Calculated properties

* BaPtZn2Si in I4mm: HSEsol+SOC computed band gap 0.0 eV
* VPb2Br6 in C2/m, on the lattice of VPb2I6: r2SCAN computed band gap 1.7 eV
* Sc2PBi in P6_3/mmc, under 1.5 GPa: HSE06 computed band gap 0.0 eV
* Bi2Te2Se in Cm: HSE06+D3(BJ) computed band gap 0.6 eV; vs experiment: Bi2Te2Se (R-3m): band gap 0.3 eV
* Nb3AsN in Pm-3m: HSE06 computed band gap 0.0 eV
* Cl in P2_1/c, under 4.5 GPa: rVV10 computed band gap 1.7 eV
* Pd7Au intermetallic in Fm-3m: HSE06 computed band gap 0.0 eV
* Cs4TlI5 (cesium thallium iodide) in I4: LDA computed band gap 3.4 eV
* ordered Cs1.5K0.5Se in P-4m2, constrained to the Cs3KS2 lattice: PBEsol computed band gap 1.9 eV
* BeCN2 in I-42d, under 3 GPa: HSE06 computed band gap 5.7 eV
* CoRhFeGa intermetallic in Pmmm: HISS computed band gap 0.0 eV
* TiMo3S2Se6 in P3m1, -4.5% biaxial strain in the (0001) plane: sX-LDA computed band gap 0.0 eV